Simulation summary

[DFT (r2SCAN)] AlNaMg2Se4 [#121]: elastic constant C33 = 41.16 GPa, elastic constant C44 = 24.27 GPa, Poisson's ratio (Hill average) = 0.353, longitudinal speed of sound in a polycrystal = 4.346 km/s, transverse speed of sound in a polycrystal = 2.073 km/s, elastic Debye temperature = 233.2 K
[optPBE-vdW] KZnInCl6 [P312]: volume = 27.9 Å³ per atom